Computed values

formula, space group, functional, remark, result
Ag5PdSe5, C2/m, r2SCAN, -, atomic volume 21.2 Å^3/atom
C13H14Cl2CoN2, Imm2, r2SCAN+rVV10 shifted to the HSE06 gap, -, refractive index n (λ → ∞) 1.79; electronic contribution to the dielectric constant 3.21; refractive index n (λ = 589 nm) 1.83; long-wavelength birefringence 0.125; birefringence at a wavelength of 589 nm 0.152; Abbe number 25
Ba3Mo2O9Y, Cm, r2SCAN+U, -, average electron effective mass 6.30 m0
Mn2RaSb2, I4/mmm, r2SCAN+rVV10, -, formation energy per atom -0.71 eV atom⁻¹
Ga3IrRh2Ti3, P-62m, r2SCAN, "metallic, and in good metals electrons carry most of the heat", Pugh ratio (K/G) 2.39; longitudinal sound velocity 5.57 km/s; transverse acoustic velocity 2.89 km/s; mean sound speed 3.23 km/s; Debye temperature 391 K; amorphous limit of the lattice thermal conductivity 1.0 W/(m K)
Ag3InS3, P21/c, r2SCAN, -, formation energy per atom -0.33 eV atom⁻¹
Ag2SrZn2, P4/nmm, r2SCAN, -, density of states at the Fermi level 0.47 per eV per atom
Na3AuO, Pm-3m, r2SCAN shifted to the HSE06 gap, -, direct absorption coefficient at 589 nm 6.1 per μm; ideal solar conversion efficiency of a 0.5 micron thick PV cell without phonon-assisted absorption 26.4 %
BiVO4, Cmcm, r2SCAN, -, hole effective mass along [001] 0.90 m0; mh* (∥ b) 3.1 m0; mh* along a 5.4 m0
Mn2ZnGe, P4/mmm, r2SCAN, -, CIELAB lightness 75; a* 1; b* coordinate in CIELAB colour space 2; chroma in the CIE L*a*b* colour space 2
FrMnCmSe3, Cmcm, r2SCAN+rVV10, -, atomic volume 31.8 Å^3/atom
AgCu2F8Sr, I-4, HSE06, -, computed Eg^dir 0.24 eV